Computed values

| crystal | symmetry | system | measured | method | remark | formation enthalpy [eV per atom] |
|---|---|---|---|---|---|---|
| FeNbO4 | Cmmm | FM | - | DFT (LDA) | - | -2.38 |
| CsO3Cl | Pnma | - | CsO3Cl (R3m): formation enthalpy = -94.6 kcal/mol (298 K) | DFT (PBEsol) | - | -0.87 |
| ordered FeGe0.25Si0.75 | R3 | - | - | optB86b-vdW | doubtful: it includes the strain energy of another functional's geometry | -0.39 |
| Lu3V3C5 | P63/mmc | - | - | DFT (PBE) | - | -0.33 |